LaPdAg₂ (R3m), using the LaPdCu₂ cell parameters by r2SCAN meta-GGA => density of electronic states g(E) within roughly 0.2 eV on either side of the Fermi level 0.413 states/eV per atom, mean carrier speed at the Fermi energy 5.565 10⁵ m/s